Q: What does r²SCAN give for MnP-type PdSi (space group Pnma)?
A: The resistivity at 300 K (a) is 12 μΩ cm, the resistivity at 300 K (b) is 17 μΩ cm and the resistivity at 300 K (c) is 16 μΩ cm.
As measured, PdSi (Pnma) has a resistivity of 20 μΩ cm.

Q: What does r²SCAN give for Cu₄ZrS₄ (space group I4̄2m, #121) (remark: signs depend on the cell's orientation)?
A: The Pockels coefficient (r41) is 3.56 pm/V and the Pockels coefficient (r63) is 3.35 pm/V.

Task: estimate the r²SCAN result for Y₂Cu₂O₂TeSe (space group P4mm, #99).
Answer: electron Frohlich coupling 0.993, electron polaron binding 35 meV, electron polaron mass 0.41 m_e, hole Frohlich coupling 1.64, hole polaron binding 58 meV and hole polaron mass 0.81 m_e

Q: What does r2SCAN and r2SCAN+rVV10 give for Ag4HfSe4 (space group I-42m)?
A: The highest polar longitudinal frequency is 251 cm-1.

Q: What does r²SCAN give for LaMn₂Ge₂ (space group I4/mmm, #139)?
A: The rms displacement along one axis at 298 K (La) is 0.079 Å, the rms displacement along one axis at 298 K (Mn) is 0.087 Å and the rms displacement along one axis at 298 K (Ge) is 0.083 Å.

Task: estimate the r²SCAN result for YNbRh₂Bi₂ (space group Pmn2₁, #31) (remark: signs depend on the cell's orientation).
Answer: piezoelectric stress coefficient (e15) 0.48 C/m², piezoelectric stress coefficient (e24) -0.30 C/m², piezoelectric stress coefficient (e31) 0.62 C/m², piezoelectric stress coefficient (e32) -0.23 C/m² and piezoelectric stress coefficient (e33) 0.21 C/m²

Task: estimate the r2SCAN with spin–orbit coupling result for holes in Tl2SiS3 (space group P-1).
Answer: Seebeck coefficient at 900 K (doping 1e+18 per cm³) 727 μV/K, Seebeck coefficient at 900 K (doping 1e+19 per cm³) 529 μV/K, Seebeck coefficient at 900 K (doping 1e+20 per cm³) 332 μV/K and Seebeck coefficient at 900 K (doping 1e+21 per cm³) 143 μV/K

Task: estimate the r2SCAN with spin–orbit coupling result for LuBi₂O₄Cl (space group P4/mmm, #123).
Answer: undoped Seebeck coefficient with scattering by density of states (900 K) -907 μV/K

Task: estimate the r2SCAN+rVV10 result for Ca₂SiSe₄ (space group Pnma, #62).
Answer: vibrational free energy (50 K) 33 meV/atom, vibrational free energy (100 K) 28 meV/atom, vibrational free energy (200 K) 7 meV/atom, vibrational free energy (298 K) -23 meV/atom, vibrational free energy (600 K) -161 meV/atom and vibrational free energy (1000 K) -402 meV/atom

Q: What does HSE06 with spin–orbit coupling give for CB electrons in NbRhSn half-Heusler?
A: The Seebeck coefficient at 600 K (doping 1e+18 per cm³) is -534 μV/K, the Seebeck coefficient at 600 K (doping 1e+19 per cm³) is -338 μV/K, the Seebeck coefficient at 600 K (doping 1e+20 per cm³) is -159 μV/K and the Seebeck coefficient at 600 K (doping 1e+21 per cm³) is -68 μV/K.

Q: What does r2SCAN+rVV10 give for Ba₃In₂As₄ (space group C2/c, #15) (absolute temperature 300 K)?
A: The lattice thermal conductivity is 1.1 W/(m K), the isotopically pure lattice thermal conductivity is 1.1 W/(m K), the lattice thermal conductivity in 100 nm grains is 0.82 W/(m K), the lattice thermal diffusivity is 0.91 mm²/s, the isochoric heat capacity is 1.25 MJ/(m³ K) and the heat capacity weighted anharmonic linewidth percent of frequency is 2.2.

Q: What does r2SCAN+rVV10 give for Ca₅GeSe₆ (space group C2/m, #12)?
A: The vibrational free energy (50 K) is 26 meV/atom, the vibrational free energy (100 K) is 22 meV/atom, the vibrational free energy (200 K) is 0.0 meV/atom, the vibrational free energy (298 K) is -32 meV/atom, the vibrational free energy (600 K) is -176 meV/atom and the vibrational free energy (1000 K) is -426 meV/atom.

Task: estimate the HSE result for CaSnV₂O₈ (space group C2/m, #12).
Answer: electronic permittivity 3.40, refractive index 1.84, birefringence 0.067, reflectance below the gap 0.088 and electronic polarisability 18.0 Å³ per formula unit

Q: What does r2SCAN+rVV10 give for Ba₃TiS₅ (space group I4/mcm, #140) (remark: without LO-TO splitting)?
A: The top optical phonon is 471 cm-1.

Q: What does r²SCAN give for AgZnAsO₄ (space group I4̄, #82)?
A: The strongest Raman line is 831 cm-1, the strongest Raman line percent of area is 49, the strongest Raman line efficiency is 420 ×10⁻⁹ per cm per sr, the total Raman efficiency is 850 ×10⁻⁹ per cm per sr and the mean electronic permittivity is 3.45.

Q: What does PBEsol+U give for Gd2MoO6 (space group C2/c)?
A: The static permittivity is 19.9.